Simulation summary

[r²SCAN] low-density a-InGaZnO₄ (ρ = 5.53 g/cm³), In atom (bonded to 6 O; 3.11 Å from the defect) at interstitial H (charge -1; as H on metal; nearest metals Zn at 1.8 Å, In at 1.9 Å, Zn at 2.5 Å, Ga at 2.8 Å and In at 3.1 Å) (remark: not checked against measurements; a learned potential made the glass; usually not the lowest form at this charge; without the cell's charged background, about 0.2 eV higher per unit of positive charge; with the core hole its sign may differ): initial-state In 1s core-level binding energy shift relative to the In average in the defect-free film = -0.17 eV, change in the atom's initial-state In 1s binding energy on introducing the defect = -0.06 eV